Calculated properties

| crystal | space group | method | result |
|---|---|---|---|
| C4H20MnN4O18V6 | P-1 | r2SCAN+U+rVV10 | electron effective mass m* 3.00 m_0 |
| Zr2CoSi | Amm2 | DFT (r2SCAN) | ⟨q$_{Bader}$⟩(Zr) 1.43 e; ⟨q$_{Bader}$⟩(Co) -1.31 e; ⟨q$_{Bader}$⟩(Si) -1.55 e |
| SrCrF$_{4}$ | No. 140 | r2SCAN+U shifted to the HSE06 gap | long-wavelength limit of the optical refractive index n$_{∞}$ 1.50; high-frequency relative permittivity 2.24; real refractive index (589 nm) 1.50; birefringence in the long-wavelength limit 0.006; birefringence (λ = 589 nm) 0.008; ν$_{d}$ 76 |
| YPt$_{2}$B$_{2}$ | No. 15 | DFT (r2SCAN) | unscreened free-carrier plasma energy ħω_p 3.36 eV; minimum unscreened ħω_p over polarizations 2.53 eV; energy of the lowest-lying plasmon 15.80 eV; total solar absorptance of an opaque surface 49 %; fraction of daylight transmitted by a 10-nm-thick film 34 %; width of the hyperbolic frequency range 0.00 eV |